When the gas-phase dissociation InPhCl2 → InPhCl + Cl is calculated with B2GP-PLYP-D3(BJ)//ωB97X-D3(BJ) (remark: not checked against measurements), the bond strength (BDE, 0 K) is 3.90 eV.
When the gas-phase dissociation ZrF2(OH)2 → ZrF(OH)2 + F is calculated with CCSD(T)//ωB97X-D3(BJ) (remark: not checked against measurements), the bond strength (BDE, 0 K) is 6.73 eV.
We ran PBE0-D3(BJ)//ωB97X-D3(BJ) on the gas-phase dissociation AsN → As + N (parent molecule: arsenic mononitride) (remark: not checked against measurements) and found that its bond strength (BDE, 0 K) is 4.53 eV.
When the gas-phase dissociation Si(NMe2)2(OH) → Si(NMe2)(OH) + NMe2 is calculated with ωB97M-V//ωB97X-D3(BJ) (remark: not checked against measurements), the bond strength (BDE, 0 K) is 1.71 eV.
We ran B2GP-PLYP-D3(BJ)//ωB97X-D3(BJ) on the gas-phase dissociation Si(SiCl3)Cl2 → SiCl2 + SiCl3 (remark: not checked against measurements) and found that its bond strength (BDE, 0 K) is 1.61 eV.
We ran r²SCAN-D4//ωB97X-D3(BJ) on the gas-phase dissociation Si(allyl)Me3 → Si(allyl)Me2 + CH3 (remark: not checked against measurements) and found that its bond strength (BDE, 0 K) is 3.47 eV.
We ran r²SCAN-D4//ωB97X-D3(BJ) on the gas-phase dissociation Ir(acac)(C4H6) → Ir(acac) + 1,3-C4H6 (acac: acetylacetonato, ligand: butadiene) (remark: not checked against measurements) and found that its bond strength (BDE, 0 K) is 4.24 eV.
When SnCl2Br2 → SnClBr2 + Cl (gas phase) is calculated with CCSD(T)//ωB97X-D3(BJ) (remark: not checked against measurements), the bond strength (BDE, 0 K) is 3.53 eV.
When the gas-phase dissociation GeH2MeCl → GeH2Me + Cl is calculated with ωB97M-V//ωB97X-D3(BJ) (remark: not checked against measurements), the bond strength (BDE, 0 K) is 4.25 eV.
We ran B2GP-PLYP-D3(BJ)//ωB97X-D3(BJ) on NbBr5 → NbBr4 + Br (gas phase) (remark: not checked against measurements) and found that its bond strength (BDE, 0 K) is 2.39 eV.
We ran ωB97M-V//ωB97X-D3(BJ) on the gas-phase dissociation AlMe2(acac) → AlMe2 + acac (acac: acetylacetonato) (remark: not checked against measurements) and found that its bond strength (BDE, 0 K) is 5.99 eV.
When the reaction Ga(SiCl3)Cl2(g) → GaCl2(g) + SiCl3(g) is calculated with r²SCAN-D4//ωB97X-D3(BJ) (remark: not checked against measurements), the bond strength (BDE, 0 K) is 2.65 eV.